ScCuAlSn (space group Pmmm) was studied in r²SCAN, where its formation energy equals -0.36 eV/atom.
ordered AuCd0.5Zn0.5 (space group P4/mmm, no. 123) was studied in DFT-LDA (remark: doubtful: it includes the strain energy of another functional's geometry), where its formation energy equals -0.21 eV/atom.
Within MACE-MPA-0 (machine-learned potential), NbCrP (space group P-62m, no. 189) is found to have a formation energy of -0.75 eV/atom.
Within r2SCAN+rVV10, MnAlB (space group Cmmm) is found to have a formation energy of -0.29 eV/atom.
Rb2CdTiO4 (space group I-4, no. 82) was studied in DFT-LDA, where its formation energy equals -2.32 eV/atom.
Within GGA-PBEsol, CrB3 (space group R-3m, no. 166) is found to have a formation energy of -0.34 eV/atom.
Within revTPSS, BaPbSn2O6 (space group P4/mmm, no. 123) (remark: doubtful: it includes the strain energy of another functional's geometry) is found to have a formation energy of -1.85 eV/atom.
Al2Bi2Se5 (space group P-3m1) was studied in rev-vdW-DF2, where its formation energy equals -0.47 eV/atom.
BaSrZr2O6 (space group Pmma, no. 51) (Pmma ordering, 33% unlike pairs) was studied in DFT-LDA (remark: doubtful: it includes the strain energy of another functional's geometry), where its formation energy equals -3.66 eV/atom.
Th2FeSnN2As2 (space group P-4m2, no. 115) was studied in GGA-PBEsol, where its formation energy equals -0.96 eV/atom.
Within r2SCAN+rVV10, Cd2ZnTe3 (space group Immm, no. 71) is found to have a formation energy of -0.32 eV/atom.
SrTiSb2O8 (space group C2/c, no. 15) was studied in TPSS (remark: doubtful: it includes the strain energy of another functional's geometry), where its formation energy equals -1.97 eV/atom.
Mn3B (space group Pnma, no. 62) was studied in r²SCAN, where its formation energy equals -0.10 eV/atom.
Within SevenNet-0 (machine-learned potential), AgAsSe (space group P21/m, no. 11) (remark: doubtful: it relaxed to a cell whose proportions differ from the given one's by over 8%) is found to have a formation energy of -0.05 eV/atom.
ScHfP2 (space group R-3m, no. 166) was studied in MACE-MPA-0 (machine-learned potential), where its formation energy equals -1.42 eV/atom.
FeIr2Ge (space group Fm-3m) was studied in r²SCAN (remark: doubtful), where its formation energy equals -0.06 eV/atom.
W3NbS6Te2 (space group Imm2, no. 44) was studied in r2SCAN+D3(BJ), where its formation energy equals -0.83 eV/atom.
ZrCr2SiC4 (space group P3m1, no. 156) was studied in HSE (remark: doubtful: it includes the strain energy of another functional's geometry), where its formation energy equals 0.40 eV/atom.
Ru2RhAl (space group P4/mmm) was studied in DFT-LDA, where its formation energy equals -0.10 eV/atom.
Within MACE-MPA-0 (machine-learned potential), YTeSe2O (space group P4/nmm, no. 129) is found to have a formation energy of -1.56 eV/atom.
Within r²SCAN, AuSnCo6In4 (space group P3m1, no. 156) is found to have a formation energy of 0.20 eV/atom.
Co6PtNi (space group Pmm2) was studied in DFT-LDA (remark: doubtful: it includes the strain energy of another functional's geometry), where its formation energy equals 0.04 eV/atom.
BiAsSe3 (space group P21/m) was studied in PET-MAD-S 1.6 (machine-learned potential), where its formation energy equals -0.22 eV/atom.
Cd2Hf3O8 (space group C2/m, no. 12) was studied in TPSS (remark: doubtful: it includes the strain energy of another functional's geometry), where its formation energy equals -2.74 eV/atom.